Crystal, Symmetry, Theory, Result
Bi₂Sn₂Te₅, P3̄m1, r2SCAN+rVV10, rms displacement along one axis at 0 K (Bi) 0.039 Å; rms displacement along one axis at 0 K (Sn) 0.046 Å; rms displacement along one axis at 0 K (Te) 0.041 Å
Li₃Zn₂SbO₆, C2/m, r²SCAN, rms displacement along one axis at 0 K (Li) 0.098 Å; rms displacement along one axis at 0 K (Zn) 0.042 Å; rms displacement along one axis at 0 K (Sb) 0.030 Å; rms displacement along one axis at 0 K (O) 0.055 Å
CaB₂O₄, Pbcn, r²SCAN, rms displacement along one axis at 0 K (Ca) 0.049 Å; rms displacement along one axis at 0 K (B) 0.055 Å; rms displacement along one axis at 0 K (O) 0.061 Å
Ruddlesden–Popper K₂NiF₄, -, r2SCAN+U, rms displacement along one axis at 0 K (K) 0.059 Å; rms displacement along one axis at 0 K (Ni) 0.040 Å; rms displacement along one axis at 0 K (F) 0.067 Å
Ba₇Ti₂Nb₄O₂₁, R3̄m, r²SCAN, rms displacement along one axis at 0 K (Ba) 0.036 Å; rms displacement along one axis at 0 K (Ti) 0.038 Å; rms displacement along one axis at 0 K (Nb) 0.032 Å; rms displacement along one axis at 0 K (O) 0.059 Å
K₂CrOF₅, Cmcm, r2SCAN+U, rms displacement along one axis at 0 K (K) 0.066 Å; rms displacement along one axis at 0 K (Cr) 0.048 Å; rms displacement along one axis at 0 K (O) 0.081 Å; rms displacement along one axis at 0 K (F) 0.074 Å
LiBa₂Fe₂N₃, C2/c, r²SCAN, rms displacement along one axis at 0 K (Li) 0.086 Å; rms displacement along one axis at 0 K (Ba) 0.038 Å; rms displacement along one axis at 0 K (Fe) 0.042 Å; rms displacement along one axis at 0 K (N) 0.062 Å
Ca5Ir3O12, P-62m, r²SCAN, rms displacement along one axis at 0 K (Ca) 0.046 Å; rms displacement along one axis at 0 K (Ir) 0.026 Å; rms displacement along one axis at 0 K (O) 0.053 Å